Ta6FeP2 (P-62m) / PBEsol / formation energy per atom -0.53 eV atom⁻¹